Simulation summary

Task: estimate the HSE06 hybrid DFT result for H_i^× in monoclinic MnAuO3 (space group P21/m) (30-atom cell) (remark: not the ground state).
Answer: theoretical largest Eg near the Fermi energy 1.185 eV, theoretical HOMO-LUMO gap 0.500 eV, net spin magnetisation per cell 25 μ_B and largest local spin magnetic moment μ_spin 3.953 μ_B

Task: estimate the GW (G₀W₀@r2SCAN) result for chalcopyrite ZnSnP2 (space group I-42d).
Answer: theoretical largest Eg near the Fermi energy 1.567 eV and theoretical HOMO-LUMO gap 1.567 eV
When it is measured, the band gap is 1.66 eV.

Task: estimate the PBEsol+D3 result for B_i^× in rhombohedral CsZn2BO3Cl2 (space group R32) (36-atom cell).
Answer: theoretical largest Eg near the Fermi energy 2.265 eV and theoretical HOMO-LUMO gap 0.677 eV

Task: estimate the vdW-DF3-opt2 result for Sb_Te (site 2 of 5) in triclinic WMo3Se3Te5 (space group P1) (1 in 10).
Answer: theoretical largest Eg near the Fermi energy 0.421 eV and theoretical HOMO-LUMO gap 0.000 eV

Q: What does DD-r2SCANH give for ScGe2TaO8 (space group I-4)?
A: The theoretical largest Eg near the Fermi energy is 6.041 eV and the theoretical HOMO-LUMO gap is 6.041 eV.

Task: estimate the GW (G₀W₀@r2SCAN) result for a neutral O vacancy in HfGeO4 (space group I41/amd) (36-atom cell).
Answer: theoretical largest Eg near the Fermi energy 4.929 eV and theoretical HOMO-LUMO gap 4.929 eV

Task: estimate the HISS result for rhombohedral LaSb5O12 (space group R-3m).
Answer: theoretical largest Eg near the Fermi energy 5.362 eV and theoretical HOMO-LUMO gap 5.362 eV

Q: What does HSE06 hybrid DFT give for monoclinic MgCd3Sn2O8 (space group Pm)?
A: The theoretical largest Eg near the Fermi energy is 2.568 eV and the theoretical HOMO-LUMO gap is 2.568 eV.

Task: estimate the HSE06 hybrid DFT result for Hf substituting for In (site 1 of 4) in In2GaAs2Sb (space group Pm) (12.5% Hf).
Answer: theoretical largest Eg near the Fermi energy 0.499 eV and theoretical HOMO-LUMO gap 0.000 eV

Task: estimate the B3LYP result for tetragonal Cu4TiTe4 (space group I-42m).
Answer: theoretical largest Eg near the Fermi energy 2.022 eV and theoretical HOMO-LUMO gap 2.022 eV

Q: What does HSE06 hybrid DFT give for monoclinic KLa2TaO6 (space group C2/m)?
A: The theoretical largest Eg near the Fermi energy is 5.374 eV and the theoretical HOMO-LUMO gap is 5.374 eV.

Task: estimate the DFT (PBEsol) result for V_O^× (site 2 of 8) in monoclinic Mg5Zn3O8 (space group Pm) (32-atom cell).
Answer: theoretical largest Eg near the Fermi energy 1.581 eV and theoretical HOMO-LUMO gap 1.581 eV